Compound & Space group & Case & Functional & E$_{g}$ of the adopted band structure in HSE06 with spin-orbit interaction [eV] \\
\hline
Ba2CeCd2As4 & R-3m & temperature: 600, bands: hse06, carriers: holes, doping: 19 & r2SCAN's bands fitted to HSE06's (with spin-orbit coupling) & 0.76 \\
SnSb$_{2}$Te$_{4}$ & P6$_{3}$mc & temperature: 600, bands: hse06, carriers: holes, doping: 19 & r2SCAN's bands fitted to HSE06's (with spin-orbit coupling) & 0.21 \\
Pb$_{4}$MgSe$_{5}$ & C2/m & temperature: 600, bands: hse06, carriers: holes, doping: 19 & r2SCAN's bands fitted to HSE06's (with spin-orbit coupling) & 0.51 \\
B20 ruthenium monosilicide & - & - & r2SCAN's bands fitted to HSE06's (with spin-orbit coupling) & 0.64 \\
As$_{2}$Te$_{2}$Se & P2$_{1}$/c & temperature: 600, bands: hse06, carriers: electrons, doping: 19 & r2SCAN's bands fitted to HSE06's (with spin-orbit coupling) & 1.11 \\
Ba$_{2}$ThTe$_{4}$ & Pbam & temperature: 900, bands: hse06, carriers: electrons, doping: 19 & r2SCAN's bands fitted to HSE06's (with spin-orbit coupling) & 1.77 \\
K$_{2}$AuBi & Cmcm & temperature: 600, bands: hse06, carriers: electrons, doping: 19 & r2SCAN's bands fitted to HSE06's (with spin-orbit coupling) & 1.28 \\
NaInSb$_{4}$ & Pnma & temperature: 600, bands: hse06, carriers: electrons, doping: 19 & r2SCAN's bands fitted to HSE06's (with spin-orbit coupling) & 0.61 \\
TlCuO & I4/m & - & r2SCAN's bands fitted to HSE06's (with spin-orbit coupling) & 1.11 \\
TlScSe$_{2}$ & R$\bar{3}$m & temperature: 900, bands: hse06, carriers: electrons, doping: 19 & r2SCAN's bands fitted to HSE06's (with spin-orbit coupling) & 0.92 \\
Cu$_{2}$MoO$_{4}$ & P2/c & temperature: 900, bands: hse06, carriers: holes, doping: 19 & r2SCAN's bands fitted to HSE06's (with spin-orbit coupling) & 2.13 \\
TiNiGe half-Heusler & - & temperature: 300, bands: hse06, carriers: holes, doping: 19 & r2SCAN's bands fitted to HSE06's (with spin-orbit coupling) & 0.85 \\
AgZnAuSiTe$_{4}$ & I$\bar{4}$ & temperature: 300, bands: hse06, carriers: electrons, doping: 19 & r2SCAN's bands fitted to HSE06's (with spin-orbit coupling) & 1.18 \\
Mg$_{3}$HgCd$_{2}$Sb$_{12}$ & C2 & temperature: 600, bands: hse06, carriers: holes, doping: 19 & r2SCAN's bands fitted to HSE06's (with spin-orbit coupling) & 0.78 \\
CsYHf$_{2}$Te$_{6}$ & Cmc2$_{1}$ & temperature: 900, bands: hse06, carriers: holes, doping: 19 & r2SCAN's bands fitted to HSE06's (with spin-orbit coupling) & 0.62 \\
monoclinic gallium oxide & - & - & r2SCAN's bands fitted to HSE06's (with spin-orbit coupling) & 4.18 \\
BaCuScTe$_{3}$ & Cmcm & temperature: 600, bands: hse06, carriers: holes, doping: 19 & r2SCAN's bands fitted to HSE06's (with spin-orbit coupling) & 0.65 \\
Pb$_{3}$Cd$_{2}$O$_{8}$ & P6$_{3}$mc & temperature: 900, bands: hse06, carriers: electrons, doping: 19 & r2SCAN's bands fitted to HSE06's (with spin-orbit coupling) & 1.24 \\
Sn$_{2}$As$_{3}$P & Pbam & - & r2SCAN's bands fitted to HSE06's (with spin-orbit coupling) & 1.05 \\
Mg2HgCdSe4 & I-42m & - & r2SCAN's bands fitted to HSE06's (with spin-orbit coupling) & 1.88 \\
AgCuAl$_{2}$Se$_{4}$ & I$\bar{4}$2m & - & r2SCAN's bands fitted to HSE06's (with spin-orbit coupling) & 1.70 \\
Hf$_{4}$Zr$_{6}$Co$_{9}$AuSn$_{2}$Bi$_{8}$ & P$\bar{4}$ & temperature: 900, bands: hse06, carriers: electrons, doping: 19 & r2SCAN's bands fitted to HSE06's (with spin-orbit coupling) & 1.13 \\
Pt$_{5}$SeS$_{4}$ & P4$_{2}$/m & temperature: 600, bands: hse06, carriers: holes, doping: 19 & r2SCAN's bands fitted to HSE06's (with spin-orbit coupling) & 1.47 \\
MgSb$_{2}$Te$_{2}$Se$_{2}$ & R$\bar{3}$m & temperature: 600, bands: hse06, carriers: electrons, doping: 19 & r2SCAN's bands fitted to HSE06's (with spin-orbit coupling) & 0.56 \\
gallium(III) telluride & I$\bar{4}$2d & temperature: 600, bands: hse06, carriers: holes, doping: 19 & r2SCAN's bands fitted to HSE06's (with spin-orbit coupling) & 0.98 \\
Cu$_{2}$AuTaTe$_{4}$ & P$\bar{4}$2m & temperature: 600, bands: hse06, carriers: electrons, doping: 19 & r2SCAN's bands fitted to HSE06's (with spin-orbit coupling) & 1.38 \\
Ce$_{2}$CdN$_{2}$Se$_{2}$ & P4$_{2}$/nmc & - & r2SCAN's bands fitted to HSE06's (with spin-orbit coupling) & 1.74 \\
Cs$_{2}$MgSnCl$_{6}$ & Fm$\bar{3}$m & temperature: 600, bands: hse06, carriers: holes, doping: 19 & r2SCAN's bands fitted to HSE06's (with spin-orbit coupling) & 3.87 \\
TlCuHfS3 & Cmcm & temperature: 900, bands: hse06, carriers: electrons, doping: 19 & r2SCAN's bands fitted to HSE06's (with spin-orbit coupling) & 1.74 \\
Tl2CdSiTe4 & I-42m & temperature: 600, bands: hse06, carriers: electrons, doping: 19 & r2SCAN's bands fitted to HSE06's (with spin-orbit coupling) & 0.94 \\
romarchite (tin monoxide) & - & temperature: 900, bands: hse06, carriers: electrons, doping: 19 & r2SCAN's bands fitted to HSE06's (with spin-orbit coupling) & 0.61 \\
KGaSb$_{4}$ & Pnma & temperature: 600, bands: hse06, carriers: holes, doping: 19 & r2SCAN's bands fitted to HSE06's (with spin-orbit coupling) & 0.75 \\